First-principles data

According to DFT (r2SCAN), TbAuGe (#186) has a bulk modulus of 102 GPa.
At the DFT (PBE) level, TbNiH3 (#63) shows a bulk modulus of 99 GPa.
According to DFT (r2SCAN), Gd3NiRh2Sn3 (#189) has a bulk modulus of 108 GPa.
According to DFT (r2SCAN), MoCo2ZnAl4 (I4/mmm) has a bulk modulus of 168 GPa.